First-principles data

## Pb4SeS3 [Pm-3m]
PBEsol results
mass per unit volume: 7.889 g/cc
avg. NN distance rNN: 2.978 Å
lattice parameter a: 5.956 Å
avg. distance from S to its 6 NNs: 2.978 Å
avg. distance from Se to its 6 NNs: 2.978 Å

## ZnCdBe2TeSe3 [Cm]
PBEsol results
mass per unit volume: 5.290 g/cc
avg. NN distance rNN: 2.328 Å
lattice parameter a: 13.13 Å
length of lattice vector b: 3.936 Å
c: 6.891 Å
angle β between the conventional lattice vectors a and c: 99.10 degrees